Computed values

We ran PBEsol on HSE06 geometries on the Cl–Mg complex (Cl_O–Mg_Zr) in monoclinic ZrO2 [P21/c] (charge -2, spin 1/2, on the O site with 3 Zr at a mean 2.09 Å, about C1 symmetry, nucleus: Zr with 7 O at 2.04 to 2.30 Å, 5.63 Å from the atom with the most spin) (remark: hardly checked against measurements for such a metal; the orbital term is left out, and may be large; the isotropic part lacks core polarization) and found that its Zr-91 spin-dipolar hyperfine constant A_dip (A∥ = A_iso + 2A_dip) is 0.55 MHz.